NiZrGeAs [P4/nmm] was studied in LDA, where its D(E) averaged from about 0.2 eV below to about 0.2 eV above E$_F$ equals 0.808 states/eV per atom and its maximum local spin moment equals 0.000 μ_B.